Calculated properties

r2SCAN+rVV10 gives a film of Cmcm La3TaO7(110) on Fd-3m Ge(111) a work of separation of 1.14 J/m², a shortest distance across of 1.81 Å and an interface dipole of -1.49 eV.
r2SCAN+rVV10 gives P63/mmc AuSn(0001) on P42/nmc ZrO2(100), fit 4 (remark: this method failed a lab check: work of separation) a work of separation of 0.836 J/m².
r2SCAN+rVV10 predicts that a film of Cmcm YGe(001) on P21/c Ca3WO6(10-1) (remark: this method failed a lab check: work of separation) has a work of separation of 1.46 J/m².
r2SCAN+rVV10 predicts that Im-3m Ta(110) on Pm-3m CuAu3(110) has a work of separation of 4.16 J/m², a shortest distance across of 2.70 Å and a contact potential of -0.109 eV.
r2SCAN+rVV10 predicts that a film of Pm-3m TiRe(110) on I-42d AgInSe2(101), fit 2 (remark: this method failed a lab check: work of separation) has a work of separation of 2.68 J/m².
r2SCAN+rVV10 predicts that a film of P63/mmc Hf(0001) on P63/mmc Sr(0001) has a work of separation of 1.81 J/m², a shortest distance across of 3.30 Å and a contact potential of 1.73 eV.
r2SCAN+rVV10 predicts that a film of Pm-3m RuAl(111) on Fm-3m BaF2(111) (remark: this method failed a lab check: work of separation) has a work of separation of 1.07 J/m².
r2SCAN+rVV10 predicts that a film of Pm-3m Ti3AlN(111) on Fm-3m Au(111) has a work of separation of 4.12 J/m², a shortest distance across of 2.69 Å and a contact potential of -0.530 eV.
r2SCAN+rVV10 predicts that a film of Fm-3m Pt(110) on Fm-3m Rh2P(110) has a work of separation of 4.10 J/m², a shortest distance across of 2.37 Å and a contact potential of 0.595 eV.
r2SCAN+rVV10 gives a film of R-3m RbLaO2(0001) on Fm-3m AgCl(100), fit 4 a work of separation of 0.392 J/m², a shortest distance across of 3.31 Å and an interface dipole of -2.33 eV.
r2SCAN+rVV10 gives a film of P21/c As2Se3(010) on P63/mmc MoSe2(0001) a work of separation of 0.292 J/m², a shortest distance across of 3.32 Å and an interface dipole of -0.00431 eV.
r2SCAN+rVV10 predicts that a film of P4/mmm CoPt(100) on Fm-3m PbTe(110), fit 2 (remark: this method failed a lab check: work of separation) has a work of separation of 2.00 J/m².